DFT results

Crystal & Symmetry & System & Theory & Remark & Result & experiment \\
\hline
spinel magnesium scandium selenide & #227 & - & r²SCAN+rVV10 & - & bulk modulus B_0 65 GPa & - \\
Gd2IrO5 & #12 & - & r2SCAN & - & ρ 8.77 g/cc; energy relative to competing phases 35 meV/atom; energy of cohesion 6.34 eV atom⁻¹; density of states at the Fermi level 0.07 per eV per atom & - \\
TiV2In & Fm-3m & double counting: fixed, bands: pbesol, kelvin: 600 & PBEsol+DMFT at 600 K with a fixed double counting, paramagnetic & - & DMFT bandgap E_g in the PM phase 0.0 eV; correlation-induced mass enhancement calculated with DMFT 2.35; coefficient of the T-linear electronic heat capacity per formula unit in DMFT 36.8 mJ/(mol K²); largest dynamically screened local magnetic moment along a single axis in the paramagnetic phase (DMFT) 1.60 Bohr magnetons; largest equal-time local moment ⟨m_z²⟩^(1/2) from dynamical mean-field theory (DMFT) 2.50 Bohr magnetons & - \\
S2SeTl6 & #157 & - & HSE06+D3 & - & calculated E_g 1.33 eV & - \\
Ag2CdGeS4 & Pmn21 & - & r2SCAN & - & ΔE_f -0.45 eV atom⁻¹ & - \\
Ag4CaMgO4 & #4 & - & r2SCAN & - & ρ 5.94 g/cc; energy relative to competing phases 49 meV/atom; energy of cohesion 3.95 eV atom⁻¹ & - \\
Co2IrSn & #147 & - & r2SCAN & the magnetic order is undecided & total magnetic moment per atom 0.99 μ_B/atom & - \\
ThCr2Si2-type BaCu2S2 & - & (102) face & r2SCAN & - & specific surface energy 0.50 J/m² & - \\
BiF7Ru & #14 & - & r²SCAN+rVV10 & - & ρ 5.61 g/cc; energy relative to competing phases -9 meV/atom; energy of cohesion 3.99 eV atom⁻¹ & - \\
silicon nitride & #62 & - & HSE06 & - & calculated E_g 4.96 eV & Si3N4 (amorphous): band gap 5.0 eV (stoichiometric) \\
Cu3ZrO4 & P-1 & - & r2SCAN & - & average volume per atom 11.6 Å^3/atom & - \\
GeHf2O6 & #2 & - & r2SCAN & - & ΔE_f -3.13 eV atom⁻¹ & - \\